Formula & Symmetry & System & experiment & Functional & Remark & E_f [eV/atom] \\
\hline
2H-CSi & P63mc & wurtzite starting geometry & CSi (phase not stated): formation enthalpy -65.3 kJ/mol (298 K) & PET-OMat-S (machine-learned potential) & doubtful: it includes the strain energy of another functional's geometry & -0.26 \\
Ir2LiTi & Fm-3m & - & - & PBEsol & - & -0.62 \\
SeSn2Te & R-3m & - & - & LDA & doubtful: it includes the strain energy of another functional's geometry & -0.35 \\
AuBiSe2 & P3m1 & - & - & vdW-DF-C09 & doubtful: it includes the strain energy of another functional's geometry & 0.09 \\